Calculated properties

## NiGa2O4 (Imma), F substituting for O (next to 3 Ga and 1 Ni), 1 in 16
PBEsol+DMFT results
remark: not the ground state
max. long-lived d moment (PM state): 1.897 μ_B
maximum short-time (τ = 0) d-shell moment: 1.926 μ_B

## cubic Laves phase YCo₂ (Fd3̄m, no. 227)
PBEsol+DMFT results
max. long-lived d moment (PM state): 0.345 μ_B
maximum short-time (τ = 0) d-shell moment: 1.486 μ_B

## VMoNbS₆ (Cm, no. 8), 2D slab, number of layers: 1
PBEsol+DMFT results
max. long-lived d moment (PM state): 0.335 μ_B
maximum short-time (τ = 0) d-shell moment: 1.781 μ_B

## silver chromium thiophosphate (P2/c, no. 13), Hg_{Ag} defect, substitution level 1/4
PBEsol+DMFT results
remark: not the ground state
max. long-lived d moment (PM state): 3.617 μ_B
maximum short-time (τ = 0) d-shell moment: 3.766 μ_B

## titanium trisulfide (P2₁/m, no. 11)
PBEsol+DMFT results
max. long-lived d moment (PM state): 0.000 μ_B
maximum short-time (τ = 0) d-shell moment: 1.454 μ_B

## YMn₂Ga₂C (P4/mmm, no. 123), neutral Va_{C} defect, 24-atom supercell
PBEsol+DMFT results
max. long-lived d moment (PM state): 2.143 μ_B
maximum short-time (τ = 0) d-shell moment: 2.771 μ_B

## (100)-oriented La₂FeAlO₆ surface (I4/m, no. 87), 5.4-Å-thick slab
PBEsol+DMFT results
remark: not the ground state
max. long-lived d moment (PM state): 4.664 μ_B
maximum short-time (τ = 0) d-shell moment: 4.695 μ_B

## antifluorite dimagnesium carbide, Rh_{Mg} defect, Rh doping level: 3.85%
PBEsol+DMFT results
remark: doubtful: the cell's symmetry or starting geometry may have kept it from a lower structure
max. long-lived d moment (PM state): 0.483 μ_B
maximum short-time (τ = 0) d-shell moment: 1.133 μ_B

## (112̄0)-oriented Ta₂VO₆ surface (P3̄1m, no. 162), 10.3-Å-thick slab
PBEsol+DMFT results
max. long-lived d moment (PM state): 2.943 μ_B
maximum short-time (τ = 0) d-shell moment: 3.026 μ_B

## CaFeO3 (Pnma)
PBEsol+DMFT results
max. long-lived d moment (PM state): 3.686 μ_B
maximum short-time (τ = 0) d-shell moment: 3.858 μ_B

## Mo₂N₃ (Cm, no. 8)
PBEsol+DMFT results
max. long-lived d moment (PM state): 0.000 μ_B
maximum short-time (τ = 0) d-shell moment: 1.668 μ_B
mass enhancement m*/m: 1.022

## MgNi₂Si₂ (I4/mmm, no. 139)
PBEsol+DMFT results
max. long-lived d moment (PM state): 0.050 μ_B
maximum short-time (τ = 0) d-shell moment: 0.955 μ_B
mass enhancement m*/m: 1.135

## Ta4NbW (P4/mmm), (110) surface, 4.6 Å film
PBEsol+DMFT results
max. long-lived d moment (PM state): 0.123 μ_B
maximum short-time (τ = 0) d-shell moment: 1.735 μ_B
mass enhancement m*/m: 1.019

## (010)-oriented TaNiP surface (Pnma, no. 62), 5.3-Å-thick slab
PBEsol+DMFT results
max. long-lived d moment (PM state): 0.051 μ_B
maximum short-time (τ = 0) d-shell moment: 1.005 μ_B
mass enhancement m*/m: 1.086

## (010)-oriented Ru₃Co₂Cu surface (Amm2, no. 38), 3.9-Å-thick slab
PBEsol+DMFT results
max. long-lived d moment (PM state): 0.994 μ_B
maximum short-time (τ = 0) d-shell moment: 1.703 μ_B
mass enhancement m*/m: 1.944

## VSn₂S₆ (R3̄, no. 148), 2D slab, number of layers: 1
PBEsol+DMFT results
max. long-lived d moment (PM state): 0.572 μ_B
maximum short-time (τ = 0) d-shell moment: 1.817 μ_B
mass enhancement m*/m: 1.476

## YCo₂P₂ (P4/nmm, no. 129), Zn_{Co} defect (4-fold site), substitution level 1/16
PBEsol+DMFT results
max. long-lived d moment (PM state): 0.338 μ_B
maximum short-time (τ = 0) d-shell moment: 1.420 μ_B

## V₄MnIr₅ (P4/mmm, no. 123)
PBEsol+DMFT results
max. long-lived d moment (PM state): 1.831 μ_B
maximum short-time (τ = 0) d-shell moment: 2.655 μ_B

## D019 Mn₃Ga (P6₃/mmc, no. 194)
PBEsol+DMFT results
remark: not the ground state
max. long-lived d moment (PM state): 3.274 μ_B
maximum short-time (τ = 0) d-shell moment: 3.500 μ_B

## MgNi₄O₈ (R3̄m, no. 166), P_{O} defect (3-fold site), substitution level 1/16
PBEsol+DMFT results
remark: not the ground state
max. long-lived d moment (PM state): 1.828 μ_B
maximum short-time (τ = 0) d-shell moment: 1.879 μ_B

## hexagonal FeGe (P6/mmm), Ta substituting for Ge (site 2 of 2), 1 in 18
PBEsol+DMFT results
max. long-lived d moment (PM state): 1.148 μ_B
maximum short-time (τ = 0) d-shell moment: 1.967 μ_B

## Ta₂WMo₃N₄ (P4mm, no. 99), C_{N} defect (site 2 of 4), substitution level 1/16
PBEsol+DMFT results
max. long-lived d moment (PM state): 0.097 μ_B
maximum short-time (τ = 0) d-shell moment: 1.720 μ_B

## CoPt₇ (Fm3̄m, no. 225), Cu_{Co} defect, substitution level 1/4
PBEsol+DMFT results
max. long-lived d moment (PM state): 1.880 μ_B
maximum short-time (τ = 0) d-shell moment: 1.991 μ_B

## VSn₃Se₈ (P3̄m1, no. 164)
PBEsol+DMFT results
max. long-lived d moment (PM state): 1.354 μ_B
maximum short-time (τ = 0) d-shell moment: 2.102 μ_B
mass enhancement m*/m: 1.986

## CrZn₆ (I4/mmm, no. 139), Au_{Zn} defect (site 1 of 2), substitution level 1/24
PBEsol+DMFT results
max. long-lived d moment (PM state): 1.935 μ_B
maximum short-time (τ = 0) d-shell moment: 2.693 μ_B

## Zr₂Ag₃ (I4/mmm, no. 139), Nb_{Zr} defect, substitution level 1/10
PBEsol+DMFT results
max. long-lived d moment (PM state): 0.127 μ_B
maximum short-time (τ = 0) d-shell moment: 1.789 μ_B

## SrTiB4 (Cmmm)
PBEsol+DMFT results
max. long-lived d moment (PM state): 0.036 μ_B
maximum short-time (τ = 0) d-shell moment: 1.516 μ_B
mass enhancement m*/m: 1.036

## MgVO₃ (Cmcm, no. 63)
PBEsol+DMFT results
max. long-lived d moment (PM state): 1.010 μ_B
maximum short-time (τ = 0) d-shell moment: 1.585 μ_B

## barium manganese niobate (P3̄m1, no. 164), neutral Va_{Nb} defect, 30-atom supercell
PBEsol+DMFT results
max. long-lived d moment (PM state): 2.980 μ_B
maximum short-time (τ = 0) d-shell moment: 3.183 μ_B

## TaV₃Ga₂C₂ (P3m1, no. 156)
PBEsol+DMFT results
max. long-lived d moment (PM state): 0.212 μ_B
maximum short-time (τ = 0) d-shell moment: 1.802 μ_B

## Y₂Co₁₂P₇ (P6̄, no. 174), As_{P} defect (site 1 of 3), substitution level 1/14
PBEsol+DMFT results
max. long-lived d moment (PM state): 0.372 μ_B
maximum short-time (τ = 0) d-shell moment: 1.448 μ_B

## (112̄0)-oriented ZrCo₂P₂ surface (P3̄m1, no. 164), 7.3-Å-thick slab
PBEsol+DMFT results
max. long-lived d moment (PM state): 0.481 μ_B
maximum short-time (τ = 0) d-shell moment: 1.455 μ_B
mass enhancement m*/m: 1.448